DFT results

formula & system & theory & result \\
\hline
Si/Ti-terminated C54-TiSi$_2$(131) with one Ti atom at 0.6 Å depth replaced by Ru & c > b > a cell setting & rev-vdW-DF2 & height of Ru above the clean surface's top atoms -0.83 Å; displacement of Ru from the lattice site 0.22 Å; distance from Ru to the nearest Si 2.46 Å; Bader charge of Ru -0.80 e; largest displacement of a host atom 0.14 Å \\
substitutional Ru at the Si site 1.4 Å below the Si-terminated (011) surface of MnP-type RhSi & c > a > b cell setting & rev-vdW-DF2 & height of Ru above the clean surface's top atoms -1.40 Å; displacement of Ru from the lattice site 0.40 Å; distance from Ru to the nearest Si 2.34 Å; distance from Ru to the nearest Rh 2.47 Å; Bader charge of Ru -0.13 e; largest displacement of a host atom 0.51 Å \\
(110) face of tantalum with one ruthenium atom incorporated substitutionally in its first atomic layer & - & rev-vdW-DF2 & height of Ru above the clean surface's top atoms -0.20 Å; displacement of Ru from the lattice site 0.20 Å; distance from Ru to the nearest Ta 2.60 Å; Bader charge of Ru -1.13 e; largest displacement of a host atom 0.07 Å \\
Ru in place of one Si atom 4.1 Å below the Si-terminated NbSi2(10-12) surface & - & rev-vdW-DF2 & height of Ru above the clean surface's top atoms -3.92 Å; displacement of Ru from the lattice site 0.22 Å; distance from Ru to the nearest Si 2.48 Å; distance from Ru to the nearest Nb 2.58 Å; Bader charge of Ru -0.73 e; largest displacement of a host atom 0.22 Å \\
Ru in place of one Cu atom 1.0 Å below the Al-terminated θ-CuAl2(001) surface & - & rev-vdW-DF2 & height of Ru above the clean surface's top atoms -0.92 Å; displacement of Ru from the lattice site 0.06 Å; distance from Ru to the nearest Al 2.50 Å; distance from Ru to the nearest Cu 2.58 Å; Bader charge of Ru -3.50 e; largest displacement of a host atom 0.27 Å \\
Ru in place of one W atom in the top plane of the W(110) surface & - & rev-vdW-DF2 & height of Ru above the clean surface's top atoms -0.09 Å; displacement of Ru from the lattice site 0.09 Å; distance from Ru to the nearest W 2.63 Å; Bader charge of Ru -0.66 e; largest displacement of a host atom 0.02 Å \\
Al-terminated Al$_3$Ti(110) slab with Ru substituted at one Al site 1.1 Å below the surface & - & rev-vdW-DF2 & height of Ru above the clean surface's top atoms -1.34 Å; displacement of Ru from the lattice site 0.23 Å; distance from Ru to the nearest Ti 2.65 Å; distance from Ru to the nearest Al 2.73 Å; Bader charge of Ru -1.97 e; largest displacement of a host atom 0.15 Å \\